- (0001) surface of ruthenium with all fcc hollow sites occupied by hydrogen atoms, tricarbonyl(2,3-dimethylbutadiene)ruthenium adsorbed, in-plane cell area 1.01 nm²: transition-state theory on rev-vdW-DF2//r2SCAN+rVV10 (remark: not checked against measurements; another reaction may be faster) lg(k_des/s⁻¹), molecular desorption, T = 150 °C 12.0
- (2×1) oxygen-covered W(110) surface (½ ML in threefold sites), reaction C4H9S* → C4H9* + S* at a full inhibitor layer of butanethiol (bound by BuSH → C4H9S* + ½ H2; 5.3 per nm²), in-plane cell area 1.70 nm²: RPBE//r2SCAN+rVV10 (remark: r2SCAN+rVV10 missed its lab check on layers' densities and losses) energy barrier 0.82 eV
- a-HfO2 (6.7 OH/nm²), reaction C4H7O2* + H2O → nPrCOOH + OH* at a full inhibitor layer of butanoic acid (bound by nPrCOOH + OH* → C4H7O2* + H2O; 5.0 per nm²), in-plane cell area 1.19 nm²: r2SCAN+rVV10 (remark: one patch of a glass that a learned potential made; the saddle covers only an earlier part of the step; the saddle may be that of another motion; the top comes before the co-reactant splits) Bader charge of the reacting H atom at the transition state 0.66 e
- clean TiN(100), tris(cyclopentadienyl)lanthanum adsorbed on a full inhibitor layer of aniline (bound by aniline → C6H6N* + ½ H2; 4.5 per nm²), less one molecule per cell,, in-plane cell area 1.78 nm²: r2SCAN+rVV10 (remark: not checked against measurements) molecular adsorption energy (negative if bound) -0.96 eV
- dried amorphous SiO2 surface exposing strained Si sites (free OH density 1.4 nm⁻²), reaction [C6H5N]H* + Hf(NMe2)4 → [C6H5N]Hf(NMe2)3* + HNMe2 (Hf(NMe2)4 = tetrakis(dimethylamido)hafnium) at a full inhibitor layer of aniline (bound by aniline → C6H6N* + H*; 1.4 per nm²), A = 1.45 nm², P = 10 Pa: transition-state theory on optB88-vdW//r2SCAN+rVV10 (remark: not checked against measurements; a higher saddle may lie on the way; an unconfirmed saddle; one patch of a glass that a learned potential made; the slab has a lower form; with estimated vibrations) decadic logarithm of the rate coefficient in s⁻¹ for reaction out of the adsorbed state at 250 °C -1.4
- clean copper (111) surface, reaction RuCpEt(CO)2 → Ru(C5H5)Et(CO)* + CO* (RuCpEt(CO)2 = dicarbonyl(cyclopentadienyl)(ethyl)ruthenium) at a full inhibitor layer of butanethiol (bound by BuSH → C4H9S* + ½ H2; 6.1 per nm²), A = 1.48 nm², P = 10 Pa: transition-state theory on optB88-vdW//r2SCAN+rVV10 (remark: not checked against measurements; a surface atom is drawn up, over an unknown barrier; from a constrained structure, not a true saddle; its electronic state is in doubt; the final products' energy is unknown; with estimated vibrations) lg(r_net / s⁻¹) per site, competing pathways excluded, T = 150 °C -38.8, lg(r_net / s⁻¹) per site, competing pathways excluded, T = 250 °C -31.8, lg(r_net / s⁻¹) per site, competing pathways excluded, T = 350 °C -26.9
- β-Si3N4(0001) with 6.0 OH and 6.0 NH per nm², carrying the product of Ru(chd)(CO)3 → Ru(chd)(CO)2* + CO, reaction Ru(chd)(CO)2* + H2 → RuH(CO)2(chd·H)* (and then RuC8H10O2 leaves to the gas), 1.50 nm² cell: ωB97M-V//r2SCAN+rVV10 (remark: not checked against measurements; a higher saddle may lie on the way; a lower path may exist; an unconfirmed saddle; the reference surface relaxed to a lower form; the saddle may be that of another motion; the slab has a lower form) ΔETS (vs. separated reactants) 0.75 eV
- a-Al2O3 (7.2 OH/nm²), reaction C8H11O2Si* + H* → C6H6 + C2H6O2Si* at a full inhibitor layer of trimethoxy(phenyl)silane (bound by SiPh(OMe)3 + H* → SiC8H11O2* + CH4O; 1.8 per nm²), in-plane cell area 1.11 nm²: transition-state theory on optB88-vdW//r2SCAN+rVV10 (remark: r2SCAN+rVV10 missed its lab check on layers' densities and losses; one patch of a glass that a learned potential made; the slab has a lower form; with estimated vibrations) lg(r_net / s⁻¹) per site, competing pathways excluded, T = 150 °C -3.1, lg(r_net / s⁻¹) per site, competing pathways excluded, T = 250 °C -0.1, lg(r_net / s⁻¹) per site, competing pathways excluded, T = 350 °C 2.0, lg(r_net / s⁻¹) per site, competing pathways excluded, T = 450 °C 3.4
- bare Pt(111) versus amorphous SiO2 with 4.1 OH per nm², initial uptake of (2,4-dimethylpentadienyl)(ethylcyclopentadienyl)ruthenium with no inhibitor, precursor at 10 Pa: transition-state theory on r2SCAN+rVV10 (no better than guessing on published processes) (remark: this method missed its lab check on sticking probabilities; first steps on ideal surfaces, not a film's selectivity; one patch of a glass that a learned potential made; the limits are for a further step that takes 1 s or no time; the slab has a lower form; this approach missed its lab check on selectivity; uptake on Pt(111) may be too high; uptake on SiO2 is rough) minimum log10 ratio of the uptake rate on Pt(111) to that on SiO2 at 150 °C 0.0, orders of magnitude by which uptake on Pt(111) is faster than on SiO2 at 150 °C, upper limit 7.8
- (2×1) oxygen-covered Mo(110) surface (½ ML in threefold sites), reaction MoO2Cl2 → MoOCl2* + O* at a full inhibitor layer of aniline (bound by aniline → C6H6N* + ½ H2; 3.9 per nm²), A = 1.82 nm², P = 10 Pa: transition-state theory on r2SCAN+rVV10 (remark: not checked against measurements; from a constrained structure, not a true saddle; the product can fall back, so it assumes a further step that takes 1 s; the top may be a constrained point on the way into the layer; with estimated vibrations) lg(r_net / s⁻¹) per site, competing pathways excluded, T = 250 °C -9.9, lg(r_net / s⁻¹) per site, competing pathways excluded, T = 400 °C -10.7, lg(r_net / s⁻¹) per site, competing pathways excluded, T = 550 °C -11.3